Calculations on Ba4MgO5 (space group I4/m) with rSCAN (remark: doubtful) yield an electron band mass of 0.71 mₑ.

With WC, we obtain for Ba2CaB2O6 (space group R-3m) an electron band mass of 0.50 mₑ.

Calculations on BaCaBiBr (space group R-3m) (-4.5% uniaxial strain parallel to [1-100]) with PBEsol (remark: doubtful) yield an electron band mass of 0.66 mₑ.

Calculations on PbZn$_{3}$Se$_{3}$Te (space group Pmm2) with r2SCAN yield an electron band mass of 0.51 mₑ.

Calculations on Ac$_{2}$HfN$_{2}$S$_{2}$ (space group I4/mmm) (+3% uniaxial strain parallel to [001]) with PBEsol yield an electron band mass of 0.41 mₑ.

Calculations on ordered ScIn$_{0.5}$Ga$_{0.5}$O$_{3}$ (space group R3) with PBEsol yield an electron band mass of 0.42 mₑ.

With rVV10, we obtain for GeSe2 (space group I-42d) (+1.6% biaxial strain in the (001) plane) (remark: doubtful: it relaxed to a cell whose proportions differ from the given one's by over 8%) an electron band mass of 0.52 mₑ.

Calculations on CuMnO$_{2}$ (space group P-1) with r2SCAN yield an electron band mass of 1.03 mₑ.

With LDA, we obtain for Y₄N₂STeSe (space group P-1, #2) (P-1 order with 80% unlike pairs) an electron band mass of 0.61 mₑ.

Calculations on Ag2UO4 (space group Cmmm) with LDA+U yield an electron band mass of 0.93 mₑ.

Calculations on beta-tetrathiafulvalene (C$_{6}$H$_{4}$S$_{4}$) (1.5 GPa) with SCAN (remark: doubtful) yield an electron band mass of 2.39 mₑ.

Calculations on PbCdSe$_{2}$ (space group Amm2) with TASK (remark: doubtful: the gap is so narrow that the bands may be inverted) yield an electron band mass of 0.33 mₑ.

With LDA, we obtain for AlH$_{3}$ (aluminum hydride) (space group R-3c) (20 GPa) an electron band mass of 0.32 mₑ.

With GLLB-SC, we obtain for SrPtF$_{6}$ (space group Fm-3m) ((001) in-plane biaxial strain of +4.5%, no out-of-plane cell relaxation) (remark: doubtful) an electron band mass of 2.54 mₑ.

Calculations on Hg$_{2}$PbTe$_{3}$ (space group Cmc2$_{1}$) with PBEsol (remark: doubtful) yield an electron band mass of 0.43 mₑ.

Calculations on C$_{6}$H$_{14}$O$_{5}$ (space group C2) (3 GPa) with optB88-vdW yield an electron band mass of 2.57 mₑ.

With MGGAC, we obtain for SrGeF (space group R-3m) ([1-100], [11-20] shear strain component = +4.5%) an electron band mass of 0.33 mₑ.

With PBEsol, we obtain for CaPb$_{2}$Te$_{3}$ (space group Immm) (+0.5% uniaxial strain parallel to [010]) an electron band mass of 0.15 mₑ.

Calculations on Cs$_{2}$TlAlCl$_{6}$ (space group Fm-3m) (biaxial ε$_{∥}$ = +0.75%, (111) plane) with HSE06 (remark: doubtful) yield an electron band mass of 0.45 mₑ.

Calculations on Cs$_{6}$TeSO$_{8}$F$_{2}$ (space group F-43m) (biaxial ε$_{∥}$ = -1.5%, (111) plane) with PBEsol yield an electron band mass of 0.89 mₑ.

Calculations on Sn3ZrS3Se5 (space group Cm) with r²SCAN+D3(BJ) (remark: doubtful: the gap is so narrow that the bands may be inverted) yield an electron band mass of 0.56 mₑ.

With rev-vdW-DF2, we obtain for As$_{4}$SO$_{7}$ (space group P-1) (4.5 GPa) an electron band mass of 1.51 mₑ.

Calculations on BaSrGeS$_{4}$ (space group P2$_{1}$/m) (-1.6% uniaxial strain parallel to [100]) with r2SCAN (remark: doubtful) yield an electron band mass of 0.87 mₑ.

Calculations on Al$_{7}$P$_{6}$Sb (space group Cm) (1 GPa) with r2SCAN (remark: doubtful) yield an electron band mass of 0.32 mₑ.